{"formula": "SnGeBi4Te8", "sg": "Cm", "xc": "MACE-MPA-0+D3(BJ) (machine-learned potential)", "formation energy [eV/atom]": -0.2}